| Crystal | Space group | Functional | Remark | Enthalpy of formation [eV per atom] | experimental value |
|---|---|---|---|---|---|
| KLi2Bi | Pmmn | PET-OMat-S (machine-learned potential) | - | -0.47 | - |
| In2Ga2SbAs3 | C2 | PBEsol | - | -0.20 | - |
| Ta4V4Al3Sn | P2/m | r²SCAN+D3(BJ) | - | -0.18 | - |
| RbVN2 | I-42d | LDA | doubtful: it includes the strain energy of another functional's geometry | -1.05 | - |
| Ga2AlBP4 | P3m1 | HSE06 | doubtful: it includes the strain energy of another functional's geometry | -0.34 | - |
| BaY2O4 | Fd-3m | HSE06 | - | -3.47 | - |
| SrCa2O3 | P-3m1 | PBEsol | - | -2.97 | - |
| Ti3Au2Ga | P4/mmm | r²SCAN+SOC | - | -0.47 | - |
| RbNaZn2P2 | P-3m1 | PBEsol | - | -0.42 | - |
| Cs2TaSBr5 | I4mm | rev-vdW-DF2 | - | -1.66 | - |
| KAuTe2 | P4/mbm | HSE06 | - | -0.58 | - |
| BaN6 | Fddd | optPBE-vdW | - | -0.29 | BaN6 (P21/m): formation enthalpy -22.3 kJ/mol (298.15 K) |
| VW3CN3 | P3m1 | SevenNet-l3i5 (machine-learned potential) | - | -0.32 | - |
| CuY3N | Pm-3m | LDA | - | -0.78 | - |
| TiCoAg | I4mm | r²SCAN | - | 0.01 | - |
| Sc8In2AlGa | Imm2 | PBEsol | - | -0.42 | - |
| NaRhSSe | R3m | LDA | - | -0.86 | - |
| Ta3Se | Pm-3n | SevenNet-l3i5 (machine-learned potential) | - | -0.03 | - |
| SrPdZn4 | P-6m2 | PBEsol | - | -0.35 | - |
| V2WTa2 | R-3m | PBEsol | - | 0.02 | - |
| LuZr3 | P4/mmm | r²SCAN | - | 0.08 | - |
| In7P6Sb | R3m | PET-OMAD-S (machine-learned potential) | - | -0.16 | - |
| CaSn3PbS5 | Imm2 | PET-MAD-S 1.6 (machine-learned potential) | - | -0.88 | - |
| Ga4Al3N7 | R3m | r²SCAN | - | -1.05 | - |